With r2SCAN meta-GGA, we obtain for the Ga 2p XPS peak of cubic Ti$_6$Ir$_7$Ga$_{16}$ (space group Fm$\bar{3}$m) (reference: gallium, in space group 64) a core-electron binding energy (CEBE) measured from the Fermi level of 1116.19 eV, a XPS chemical shift of -0.21 eV, an initial-state term of the binding energy shift ΔE$_B$ of -0.38 eV and a screening contribution to ΔE$_B$ of 0.17 eV.